Simulation summary

When FePd₂Pt₅ (space group I4/mmm) is calculated with r2SCAN, the atomic volume is 14.9 Å³/atom.

We ran r2SCAN+rVV10 on NaTl₃Ce₂Se₆ (space group C2/m) and found that its atomic volume is 29.3 Å³/atom.

When Y₆AlSe₃S₂ (space group C2/m) is calculated with r2SCAN, the atomic volume is 23.6 Å³/atom.

When UZrSe₄ (space group C2/m) is calculated with r2SCAN+rVV10, the atomic volume is 28.5 Å³/atom.